Calculated properties

| Formula | Space group | System | Method | Remark | Result | experiment |
|---|---|---|---|---|---|---|
| Ruddlesden-Popper Ba<sub>2</sub>ZrO<sub>4</sub> | - | Bi<sub>Zr</sub> defect, 1-in-5 replacement | GGA-PBEsol | - | cell parameter a 4.223 Å; unit-cell edge length c 13.42 Å; avg. dopant–NN distance (6 neighbors) 2.214 Å; change in cell volume per atom 1.935 % | - |
| GeSi<sub>2</sub>N<sub>4</sub> | Pm | C<sub>N</sub> defect (site 6 of 8), 1-in-16 replacement | GGA-PBEsol | - | cell parameter a 7.813 Å; b-axis length 2.996 Å; unit-cell edge length c 7.796 Å; avg. dopant–NN distance (3 neighbors) 1.840 Å; change in cell volume per atom 1.231 % | - |
| ordered Ge<sub>0.25</sub>Si<sub>0.75</sub>O<sub>2</sub> | Cmmm | P<sub>O</sub> defect (site 1 of 3), 1-in-16 replacement | GGA-PBEsol | - | cell parameter a 6.021 Å; unit-cell edge length c 5.593 Å; avg. dopant–NN distance (3 neighbors) 2.133 Å; change in cell volume per atom 8.904 % | - |
| SnS<sub>2</sub> | I-42d | - | GGA-PBE | - | cell parameter a 6.139 Å; unit-cell edge length c 9.852 Å; mass density 3.271 g/cm^3; mean nearest-neighbour distance 2.434 Å; shortest nearest-neighbor distance 2.434 Å | SnS2 (P-3m1): density 4.49 g/cm³ |
| wurtzite HgS | P63mc | - | GGA-PBEsol | - | cell parameter a 4.167 Å; unit-cell edge length c 6.795 Å; mass density 7.564 g/cm^3; mean nearest-neighbour distance 2.547 Å; shortest nearest-neighbor distance 2.547 Å | HgS (phase not stated): density 8.19 g/cm³ |
| Sn<sub>3</sub>SeTe<sub>2</sub> | P-3m1 | -0.75% biaxial epitaxial strain on (0001), i.e. {111} referred to the cubic parent cell | GGA-PBEsol | - | cell parameter a 4.341 Å; unit-cell edge length c 10.74 Å | - |
| ordered Sn<sub>0.75</sub>Ge<sub>0.25</sub>O<sub>2</sub> | Immm | - | GGA-PBE | - | cell parameter a 6.320 Å; b-axis length 6.714 Å; unit-cell edge length c 6.731 Å | - |
| calcite-type FeBO3 | R-3c | Si substituting for B, 12.5% Si | r²SCAN | not the ground state | cell parameter a 4.666 Å; unit-cell edge length c 14.48 Å; avg. dopant–NN distance (3 neighbors) 1.675 Å; change in cell volume per atom 0.912 % | - |
| W<sub>2</sub>MoVS<sub>8</sub> | Pmm2 | Sb<sub>W</sub> defect (site 1 of 2), 1-in-4 replacement | PBE+D3(BJ) | - | cell parameter a 3.228 Å; b-axis length 11.76 Å; unit-cell edge length c 5.601 Å; avg. dopant–NN distance (6 neighbors) 2.544 Å; change in cell volume per atom 4.041 % | - |
| CuPt-ordered In2PAs | R3m | - | r²SCAN | - | cell parameter a 4.246 Å; unit-cell edge length c 20.82 Å; mass density 5.142 g/cm^3; mean nearest-neighbour distance 2.581 Å; shortest nearest-neighbor distance 2.560 Å | - |
| H<sub>2</sub>MnO<sub>2</sub> | C2/m | - | rev-vdW-DF2 | - | cell parameter a 5.722 Å; b-axis length 3.317 Å; unit-cell edge length c 4.626 Å | - |
| VNbO<sub>4</sub> | Cmmm | - | GGA-PBEsol | - | cell parameter a 6.569 Å; b-axis length 6.661 Å; unit-cell edge length c 2.954 Å; mass density 5.340 g/cm^3; mean nearest-neighbour distance 1.972 Å; mean interatomic distance between vanadium and its 6 nearest neighbouring atoms 1.967 Å | - |
| Al<sub>2</sub>NP | R3m | - | GGA-PBEsol | - | cell parameter a 3.447 Å; unit-cell edge length c 17.43 Å | - |
| BaSrTi<sub>2</sub>O<sub>6</sub> | R3m | Ni<sub>Ti</sub> defect (site 1 of 2), 1-in-8 replacement | GGA-PBEsol | - | cell parameter a 5.539 Å; unit-cell edge length c 13.58 Å; avg. dopant–NN distance (6 neighbors) 1.919 Å; change in cell volume per atom -1.821 % | - |
| ordered Ta<sub>0.5</sub>Nb<sub>0.5</sub> | - | (010)-oriented slab, slab thickness ca. 14 Å, Miller indices {110} referred to the underlying cubic lattice | GGA-PBEsol | - | cell parameter a 3.276 Å; b-axis length 4.625 Å; mean nearest-neighbour distance 2.784 Å; geometric thickness (center to center of the outermost atoms) 11.42 Å | - |
| RbSr<sub>3</sub>AsSe<sub>2</sub> | P4/mmm | - | GGA-PBEsol | - | cell parameter a 6.417 Å; unit-cell edge length c 6.085 Å | - |